Calculated properties

With r2SCAN meta-GGA, we obtain for a Ga atom (neighbours O at 1.83, 1.85 and 1.85 Å; H at 1.71 Å; nearest metal In at 2.95 Å; 1.71 Å from the defect) at an O vacancy holding one H (charge +1; as H on metal; the missing O was bonded to 2 In, 1 Ga and 1 Zn; nearest metals Ga at 2.0 Å, In at 2.0 Å, In at 2.5 Å, Zn at 2.8 Å and Zn at 3.5 Å) in a-InGaZnO4 (low density, 4.75 g/cc) (remark: not checked against measurements; a learned potential made the glass; without the cell's charged background, about 0.2 eV higher per unit of positive charge; with the core hole its sign may differ) a Ga 1s binding energy shift without final-state effects, relative to the Ga average in the defect-free film of 0.70 eV and an initial-state gallium 1s core-electron binding energy minus that of the same atom without the defect of 0.36 eV.